DFT results

According to r2SCAN, against HSE06's band edges, interstitial Zn in Cu2CdGeTe2S2 [C2] has a depth of the donor charge transition level from the CBM of 0.58 eV and a deepest defect level measured from the nearest band edge of 0.46 eV.

According to r²SCAN, Y₂SbSe [Pmmn, no. 59] has a calculated VBM–CBM gap of 0.0 eV.

At the r²SCAN level, V₃B₄ [Immm, no. 71] (spin polarisation off) shows a crystal density of 5.51 g/cm³, an energy of cohesion of 6.42 eV/atom and a total DOS at the Fermi energy of 0.377 per eV per atom. When V3B4 (Immm) is measured, the density is 5.427 g/cm³ (X-ray density).

According to r²SCAN, a (201) slab of Al₂Mn₂Ge [C2/m, no. 12] has a work function Φ of 4.3 eV.

According to r²SCAN, Ga₂TcHf₂ [Pbam, no. 55] has a mean surface energy of the equilibrium morphology of 2.11 J/m2, a relative area of the most exposed facet family in the Wulff construction of 24 %, a flatness of the equilibrium crystal shape of 1.014, a particle elongation (Gibbs–Wulff construction) of 1.02, an ECS sphericity of 0.96 and a formation energy at a particle size of 5 nm of -0.296 eV/atom.

According to r2SCAN+rVV10, Y3InO6 [Ibca] has a cell volume per atom of 14 Å^3/atom.

According to r²SCAN, a (101) slab of Bi₂Ti [I4/mcm, no. 140] has a surface energy γ of 0.7 J/m2.

At the r²SCAN level, ScCuBaS₃ [Cmcm, no. 63] shows a cell volume per atom of 21 Å^3/atom.

At the r²SCAN level, Ga₃Cu₂Mg [P4mm, no. 99] shows a bulk modulus K of 75 GPa.

At the DD-RSH-CAM with spin-orbit coupling level, SrGeO3 [Pm-3m] shows a calculated DD-RSH-CAM minimum direct gap minus fundamental gap of 0.64 eV.

According to r2SCAN, at 300 K with vibrations, BiYCaSe₄ [P2/m, no. 10] has a vibrationally corrected r²SCAN volume at 300 K of 29.22 Å^3/atom.

According to r2SCAN+U, V4O9 [Pnma] has a rigidity modulus of 46 GPa and a Young modulus of 123 GPa.

At the HSE06 level, TiHf₁₅Y₁₆O₅₆ [R3̄m, no. 166] shows a calculated VBM–CBM gap of 4.8 eV.

At the r2SCAN+rVV10 level, Ta₃In₂Se₆ [P6̄m2, no. 187] shows a barrier height for layer gliding of 1.60 meV/Å² and a sliding energy barrier (higher value if there are two interlayer gaps) of 1.60 meV/Å².

According to r²SCAN, Ga₇InSb₈ [F4̄3m, no. 216] has a magnetic moment of 0.0 μB per atom.

According to BEEF-vdW, on RPBE's structures, the (111) surface of γ′-Ni3Al [Pm-3m] has an energy of adsorption Ead of hydrogen at the BEEF-vdW level of -0.60 eV, an energy of adsorption Ead of oxygen at the BEEF-vdW level of -0.31 eV and a BEEF-vdW adsorption energy of H relative to that of O of -0.29 eV.

At the r²SCAN level, the (210) surface of tetragonal spinel LiZnNbO4 [P4322] shows a surface energy γ of 1.0 J/m2.

At the HSE06, as a correction to r2SCAN+U+rVV10 level, a (011̄2) slab of MnMgO₃ ilmenite shows an IP (HSE06) of 7.40 eV and an electron affinity χ calculated with HSE06 of 3.49 eV.

According to r²SCAN, Y2InGaGe [Pmc21] has a bulk modulus K of 78 GPa.

According to r²SCAN, La₄B₂N₅ [C2/m, no. 12] has a particle elongation (Gibbs–Wulff construction) of 1.16, a flatness of the equilibrium crystal shape of 1.061, a relative area of the most exposed facet family in the Wulff construction of 29 %, a mean surface energy of the equilibrium morphology of 1.14 J/m2, a formation energy at a particle size of 5 nm of -1.389 eV/atom and an ECS sphericity of 0.92.

According to r²SCAN, neutral v_N in CuSrN [Pnma, no. 62] (under nitrogen-rich conditions) has a formation enthalpy of 2.1 eV.

According to HSE06, Mg₅Te₄Se [P3m1, no. 156] has a calculated minimum direct band gap of 2.71 eV and a calculated E_gap with SO coupling of 2.42 eV.

According to r²SCAN, a (101̄1) slab of Ti₃ZrAs₄ [P3m1, no. 156] has a surface energy γ of 1.3 J/m2.

At the r2SCAN+rVV10 level, Sn₅Li₁₃ [P3̄m1, no. 164] shows a magnetic moment of 0.0 μB per atom.

According to r²SCAN, the (010) surface of InAl3N4 [Cm] has a surface energy γ of 2.0 J/m2.

At the r²SCAN level, Neᵢ in Hf₅Ge₄ [Pnma, no. 62] shows a Ne binding energy (one added atom) of -4.55 eV, a relaxation volume Ω_rel of an interstitial neon atom of 15.8 Å^3 and a change in total magnetization of the cell upon insertion of one Ne atom of 0.00 μB.

At the DD-r2SCANH with spin-orbit coupling level, Nb₁₆CdCa₇O₃₂ [Cm, no. 8] shows a calculated VBM–CBM gap of 1.8 eV.

At the r²SCAN level, ScZr2Sn [P4/mmm] shows a formation energy from the elements of -0.4 eV/atom.

According to r²SCAN, Ti3SbN [Pm-3m] has a magnetic moment of 0.6 μB per atom.

According to r2SCAN+rVV10, Hf₅Sc₅Si₆ [Amm2, no. 38] has a cell volume per atom of 18 Å^3/atom.

According to r²SCAN, NbULiO₆ [P2₁/c, no. 14] has a bulk modulus K of 105 GPa.

According to r²SCAN, Ti₁₅CoS₃₂ [R3m, no. 160] has a crystal density of 3.21 g/cm³, a formation energy ΔEcp relative to the most competing phases of 38 meV per atom, an energy of cohesion of 4.93 eV/atom and a total DOS at the Fermi energy of 0.17 per eV per atom.